First-principles data

Compound	Space group	Functional	Result
rhombohedral BaCaRhGa	R3m	r2SCAN+rVV10	quadrupole coupling size (Ca) 0.329 MHz; highest NQR line (Ca) 0.070 MHz; field gradient Vzz (Rh) 4.98 ×10²¹ V/m²; field gradient's asymmetry (Rh) 0.00; field gradient Vzz (Ga) 10.7 ×10²¹ V/m²; field gradient's asymmetry (Ga) 0.00
CoPdPt2O6	Cmmm	r2SCAN+U	sizes of spin moments (with spin-orbit coupling, Co) 2.66 μB